the reaction Rh(acac)(CO)2* → Rh(CH3C(O)CHC(CH2)O)(CO)2* + H* on Rh(111) precovered with 10.2 H per nm², 1.57 nm² cell, acac: acetylacetonate by harmonic transition-state theory on optB88-vdW//rev-vdW-DF2 (remark: the same calculation in rev-vdW-DF2 missed its lab check on clean surfaces' barriers; may be too fast, as any rise to the separated fragments isn't counted) => 200 °C forward rate constant, log10(k/s⁻¹) 7.9, 300 °C forward rate constant, log10(k/s⁻¹) 8.7, 400 °C forward rate constant, log10(k/s⁻¹) 9.2, log10 of the reactive sticking coefficient at 300 °C, neglecting site blocking by the layer 0.0
freestanding Hf0.5Zr0.5O2 membrane with (111) faces and 5 cation layers, derived from the polar oIII polymorph (Pca2_1), polarization along the c axis, alternating Hf/Zr layers, coverage of 2 H2O per 45 Å² on each surface by r2SCAN+rVV10 (remark: not checked against measurements) => energy of the parent bulk crystal relative to the bulk monoclinic (P21/c) phase 38.7 meV per cation